Calculated properties

We ran r²SCAN+U with independent particles and HSE06's gap, at long wavelengths on Ga4V2O9 in C2/m (gap: HSE06, wavelength: 589, thickness: 500) and found that its long-wave refractive index by independent particles is 1.93 and its long-wave birefringence by independent particles is 0.056.
We ran r²SCAN+U with independent particles and HSE06's gap, at long wavelengths on yttrium vanadium oxide (Y<sub>3</sub>VO<sub>6</sub>) in Cmc2<sub>1</sub> (gap: HSE06, wavelength: 589, thickness: 500) and found that its long-wave refractive index by independent particles is 1.96 and its long-wave birefringence by independent particles is 0.052.
When Ca<sub>3</sub>TeO<sub>6</sub> in P2<sub>1</sub>/c (gap: HSE06, wavelength: 589, thickness: 500) is calculated with r²SCAN with independent particles and HSE06's gap, at long wavelengths, the long-wave refractive index by independent particles is 1.82 and the long-wave birefringence by independent particles is 0.017.
We ran r²SCAN+rVV10 with independent particles and HSE06's gap, at long wavelengths on barium hafnium nitride (BaHfN<sub>2</sub>) in P4/nmm (gap: HSE06, wavelength: 589, thickness: 500) and found that its long-wave refractive index by independent particles is 2.50 and its long-wave birefringence by independent particles is 0.121.
When La2NBr2F in Ibam (gap: G0W0, wavelength: 589, thickness: 500) is calculated with r²SCAN with independent particles and G0W0's gap, at long wavelengths, the long-wave refractive index by independent particles is 2.03 and the long-wave birefringence by independent particles is 0.055.
We ran r²SCAN with independent particles and HSE06's gap, at long wavelengths on copper cadmium oxide (Cu<sub>2</sub>CdO<sub>4</sub>) in I4<sub>1</sub>/a (gap: HSE06, wavelength: 589, thickness: 500) and found that its long-wave refractive index by independent particles is 2.79 and its long-wave birefringence by independent particles is 0.593.
When Ca2V2O7 in P-1 (gap: HSE06, wavelength: 589, thickness: 500) is calculated with r²SCAN with independent particles and HSE06's gap, at long wavelengths, the long-wave refractive index by independent particles is 1.99 and the long-wave birefringence by independent particles is 0.089.
We ran r²SCAN with independent particles and HSE06's gap, at long wavelengths on Mg<sub>15</sub>SnB<sub>144</sub>N<sub>16</sub> in R3m (gap: HSE06, wavelength: 589, thickness: 500) and found that its long-wave refractive index by independent particles is 2.69 and its long-wave birefringence by independent particles is 0.065.
We ran r²SCAN with independent particles and HSE06's gap, at long wavelengths on Na2ZnNb(PO4)3 in Cc (gap: HSE06, wavelength: 589, thickness: 500) and found that its long-wave refractive index by independent particles is 1.73 and its long-wave birefringence by independent particles is 0.014.
We ran r²SCAN with independent particles and HSE06's gap, at long wavelengths on Al<sub>7</sub>Ge<sub>8</sub>SbO<sub>28</sub> in P1 (gap: HSE06, wavelength: 589, thickness: 500) and found that its long-wave refractive index by independent particles is 1.75 and its long-wave birefringence by independent particles is 0.041.
We ran r²SCAN with independent particles and HSE06's gap, at long wavelengths on Sr<sub>6</sub>N<sub>3</sub>Cl<sub>2</sub>F in P-3m1 (gap: HSE06, wavelength: 589, thickness: 500) and found that its long-wave refractive index by independent particles is 2.05 and its long-wave birefringence by independent particles is 0.008.
When Cu<sub>2</sub>MgSiSe<sub>4</sub> in Pmn2<sub>1</sub> (gap: HSE06, wavelength: 589, thickness: 500) is calculated with r²SCAN+rVV10 with independent particles and HSE06's gap, at long wavelengths, the long-wave refractive index by independent particles is 2.57 and the long-wave birefringence by independent particles is 0.073.
We ran r²SCAN+D4 with independent particles and HSE06's gap, at long wavelengths on TiGe16Si15S48 in P1 (gap: HSE06, wavelength: 589, thickness: 500) and found that its long-wave refractive index by independent particles is 2.46 and its long-wave birefringence by independent particles is 0.151.
We ran r²SCAN with independent particles and HSE06's gap, at long wavelengths on BaSiP<sub>2</sub> in C2/c (gap: HSE06, wavelength: 589, thickness: 500) and found that its long-wave refractive index by independent particles is 2.85 and its long-wave birefringence by independent particles is 0.024.
When SrCu<sub>2</sub>GeS<sub>4</sub> in P3<sub>2</sub>21 (gap: HSE06, wavelength: 589, thickness: 500) is calculated with r²SCAN with independent particles and HSE06's gap, at long wavelengths, the long-wave refractive index by independent particles is 2.48 and the long-wave birefringence by independent particles is 0.001.
When lithium uranium oxide (Li<sub>3</sub>UO<sub>4</sub>) in I4/mmm (gap: HSE06, wavelength: 589, thickness: 500) is calculated with r²SCAN with independent particles and HSE06's gap, at long wavelengths, the long-wave refractive index by independent particles is 1.90 and the long-wave birefringence by independent particles is 0.101.
We ran r²SCAN with independent particles and B3LYP's gap, at long wavelengths on Zn<sub>16</sub>Ga<sub>8</sub>PO<sub>16</sub>N<sub>7</sub> in Pm (gap: own, wavelength: 589, thickness: 500) and found that its long-wave refractive index by independent particles is 2.10 and its long-wave birefringence by independent particles is 0.032.
When Ca3GeO in Pnma (gap: HSE06, wavelength: 589, thickness: 500) is calculated with r²SCAN+rVV10 with independent particles and HSE06's gap, at long wavelengths, the long-wave refractive index by independent particles is 3.51 and the long-wave birefringence by independent particles is 0.019.
When PbSi<sub>23</sub>Se<sub>48</sub> in C2 (gap: HSE06, wavelength: 589, thickness: 500) is calculated with r²SCAN with independent particles and HSE06's gap, at long wavelengths, the long-wave refractive index by independent particles is 2.38 and the long-wave birefringence by independent particles is 0.293.
We ran r²SCAN+U with independent particles and HSE06's gap, at long wavelengths on Mn2TiO4 in P4322 (gap: HSE06, wavelength: 589, thickness: 500) and found that its long-wave refractive index by independent particles is 2.15 and its long-wave birefringence by independent particles is 0.018.
We ran r²SCAN with independent particles and HSE06's gap, at long wavelengths on PrOS in Cmce (gap: HSE06, wavelength: 589, thickness: 500) and found that its long-wave refractive index by independent particles is 2.28 and its long-wave birefringence by independent particles is 0.232.
We ran r²SCAN with independent particles and HSE06's gap, at long wavelengths on PtGeS in Pca2<sub>1</sub> (gap: HSE06, wavelength: 589, thickness: 500) and found that its long-wave refractive index by independent particles is 3.84 and its long-wave birefringence by independent particles is 0.029.
We ran r²SCAN with independent particles and HSE06's gap, at long wavelengths on cesium copper oxide (CsCuO) in Cmcm (gap: HSE06, wavelength: 589, thickness: 500) and found that its long-wave refractive index by independent particles is 1.87 and its long-wave birefringence by independent particles is 0.235.